When a Cl atom (bonded to Ge, and to Hf of the surface) of intact adsorbed GeCl4 on hydroxylated monoclinic HfO2(-111), with 2.3 terminal OH and 2.3 bridging OH per nm² (coverage 0.76 per nm²) is calculated with r2SCAN on r2SCAN+rVV10 geometries (remark: at best metastable, as a reacted form is lower), the Bader effective charge of chlorine in the ground state is -0.60 e, the Bader charge on core-ionised Cl, counting the hole's positive charge is 0.04 e and the gain in QTAIM electron population of the adsorbate due to the core hole (exaggerates the charge transfer) is 0.23.